Computed values

1. Ba₂MgF₆ (I4/mmm, tetragonal): PET-MAD-S 1.6 (machine-learned potential) G_Hill 38.50 GPa, Young's modulus (Voigt–Reuss–Hill average) 97.06 GPa, C11 138.6 GPa, C12 32.44 GPa, C13 42.95 GPa, C33 98.44 GPa
2. ordered Cs₀.₅K₂.₅P (P3m1, trigonal), on the lattice of RbK5P2: PET-OMat-S (machine-learned potential) G_Hill 5.40 GPa, Young's modulus (Voigt–Reuss–Hill average) 14.40 GPa, C11 21.03 GPa, C12 13.85 GPa, C13 6.86 GPa, C33 32.36 GPa
3. Sr₂ZnH₆ (P3̄m1, trigonal): SevenNet-0 (machine-learned potential) G_Hill 23.18 GPa, Young's modulus (Voigt–Reuss–Hill average) 57.69 GPa, C11 80.35 GPa, C12 23.17 GPa, C13 18.86 GPa, C33 60.19 GPa
4. Au₈Ag₃ (C2/m, monoclinic): PET-OMat-S (machine-learned potential) G_Hill 19.16 GPa, Young's modulus (Voigt–Reuss–Hill average) 54.64 GPa, Voigt-Reuss-Hill Poisson ratio ν_VRH 0.426, longitudinal wave speed c_L in a polycrystal 3.041 km/s, speed of sound (shear waves, polycrystal) 1.094 km/s, Debye temperature derived from elastic moduli 141.4 K
5. BeHg₂ZnTe₄ (R3m, rhombohedral): vdW-DF2 G_Hill 11.71 GPa, Young's modulus (Voigt–Reuss–Hill average) 31.29 GPa, C11 44.72 GPa, C12 24.37 GPa, C13 21.22 GPa, C33 66.13 GPa
6. Zr2TiRh3 (Immm): PET-OMat-S (machine-learned potential) G_Hill 43.88 GPa, Young's modulus (Voigt–Reuss–Hill average) 120.9 GPa, Voigt-Reuss-Hill Poisson ratio ν_VRH 0.378, longitudinal wave speed c_L in a polycrystal 5.088 km/s, speed of sound (shear waves, polycrystal) 2.255 km/s, Debye temperature derived from elastic moduli 293.1 K
7. Y₃Zn₂Ga (P3̄m1, trigonal): SevenNet-0 (machine-learned potential) G_Hill 19.75 GPa, Young's modulus (Voigt–Reuss–Hill average) 53.61 GPa, C11 89.45 GPa, C12 49.86 GPa, C13 48.64 GPa, C33 90.92 GPa
8. Ba₂InSbO₆ (P4/mmm, tetragonal): MACE-MPA-0 (machine-learned potential) G_Hill 70.71 GPa, Young's modulus (Voigt–Reuss–Hill average) 174.8 GPa, C11 228.8 GPa, C12 71.89 GPa, C13 57.39 GPa, C33 172.8 GPa
9. RbLiCuP (P2₁/m, monoclinic): PET-OMat-S (machine-learned potential) G_Hill 12.11 GPa, Young's modulus (Voigt–Reuss–Hill average) 31.38 GPa, Voigt-Reuss-Hill Poisson ratio ν_VRH 0.295, longitudinal wave speed c_L in a polycrystal 3.617 km/s, speed of sound (shear waves, polycrystal) 1.949 km/s, Debye temperature derived from elastic moduli 223.5 K
10. LaAsO₄ (I4₁/amd, tetragonal): MACE-MPA-0 (machine-learned potential) G_Hill 35.59 GPa, Young's modulus (Voigt–Reuss–Hill average) 96.39 GPa, C11 176.4 GPa, C12 41.31 GPa, C13 82.81 GPa, C33 264.1 GPa
11. Cd₅ZnSTe₅ (P3m1, trigonal): Stillinger-Weber (force field) G_Hill 22.10 GPa, Young's modulus (Voigt–Reuss–Hill average) 57.37 GPa, C11 80.21 GPa, C12 33.90 GPa, C13 29.37 GPa, C33 80.05 GPa
12. Ti₂Ag₅ (I4/mmm, tetragonal): EAM (force field) G_Hill 29.51 GPa, Young's modulus (Voigt–Reuss–Hill average) 80.49 GPa, C11 150.1 GPa, C12 55.08 GPa, C13 89.05 GPa, C33 119.8 GPa
13. ordered In₄PbAs₀.₅P₁.₅ (Pm, monoclinic): PET-MAD-S 1.6 (machine-learned potential) G_Hill 19.27 GPa, Young's modulus (Voigt–Reuss–Hill average) 51.01 GPa, Voigt-Reuss-Hill Poisson ratio ν_VRH 0.324, longitudinal wave speed c_L in a polycrystal 3.237 km/s, speed of sound (shear waves, polycrystal) 1.652 km/s, Debye temperature derived from elastic moduli 187.9 K
14. La₄Zn₄InSn₃ (Pm, monoclinic): PET-OMat-S (machine-learned potential) G_Hill 23.90 GPa, Young's modulus (Voigt–Reuss–Hill average) 62.44 GPa, Voigt-Reuss-Hill Poisson ratio ν_VRH 0.306, longitudinal wave speed c_L in a polycrystal 3.518 km/s, speed of sound (shear waves, polycrystal) 1.860 km/s, Debye temperature derived from elastic moduli 209.5 K
15. Mo4W5 (P-3m1), on the lattice of Ta4W5: PET-OMAD-S (machine-learned potential) G_Hill 91.37 GPa, Young's modulus (Voigt–Reuss–Hill average) 241.6 GPa, C11 345.7 GPa, C12 163.5 GPa, C13 171.6 GPa, C33 332.8 GPa
16. SiSb₄Se₇ (P3̄m1, trigonal): rVV10 G_Hill 25.48 GPa, Young's modulus (Voigt–Reuss–Hill average) 63.40 GPa, C11 89.37 GPa, C12 23.97 GPa, C13 25.82 GPa, C33 52.33 GPa
17. InSbO4 (Cmmm), on the lattice of BiSbO4: CHGNet 0.3.0 (machine-learned potential) G_Hill 39.71 GPa, Young's modulus (Voigt–Reuss–Hill average) 101.3 GPa, Voigt-Reuss-Hill Poisson ratio ν_VRH 0.276, longitudinal wave speed c_L in a polycrystal 4.760 km/s, speed of sound (shear waves, polycrystal) 2.649 km/s, Debye temperature derived from elastic moduli 358.5 K
18. PtTi7 (Fm-3m): GFN1-xTB (tight binding) G_Hill 59.15 GPa, Young's modulus (Voigt–Reuss–Hill average) 157.2 GPa, C11 215.9 GPa, C12 121.8 GPa, C44 68.92 GPa, Voigt-Reuss-Hill Poisson ratio ν_VRH 0.329
19. Mg4SnSe2Te3 (R3m): PET-OMAD-S (machine-learned potential) G_Hill 29.72 GPa, Young's modulus (Voigt–Reuss–Hill average) 74.89 GPa, C11 87.66 GPa, C12 31.26 GPa, C13 35.53 GPa, C33 88.04 GPa
20. Ba₂CoZnN (P4/mmm, tetragonal): SevenNet-l3i5 (machine-learned potential) G_Hill 24.53 GPa, Young's modulus (Voigt–Reuss–Hill average) 61.79 GPa, C11 71.13 GPa, C12 11.99 GPa, C13 14.73 GPa, C33 202.4 GPa
21. Pb₇S₂SeTe₄ (R3m, rhombohedral): SevenNet-l3i5 (machine-learned potential) G_Hill 21.13 GPa, Young's modulus (Voigt–Reuss–Hill average) 54.28 GPa, C11 68.00 GPa, C12 25.10 GPa, C13 33.05 GPa, C33 59.69 GPa
22. Fr₂NiF₆ (Fm3̄m, cubic): PET-MAD-S 1.6 (machine-learned potential) G_Hill 10.06 GPa, Young's modulus (Voigt–Reuss–Hill average) 27.10 GPa, C11 44.26 GPa, C12 22.27 GPa, C44 9.48 GPa, Voigt-Reuss-Hill Poisson ratio ν_VRH 0.347
23. ordered HfSb₀.₅As₀.₂₅P₀.₂₅ (P3̄m1, trigonal): SevenNet-0 (machine-learned potential) G_Hill 28.65 GPa, Young's modulus (Voigt–Reuss–Hill average) 78.90 GPa, C11 123.1 GPa, C12 84.31 GPa, C13 105.7 GPa, C33 153.8 GPa
24. Mo₅Ga₂C₃ (R3̄m, rhombohedral): PET-OMat-S (machine-learned potential) G_Hill 96.86 GPa, Young's modulus (Voigt–Reuss–Hill average) 248.7 GPa, C11 296.2 GPa, C12 107.2 GPa, C13 155.7 GPa, C33 303.9 GPa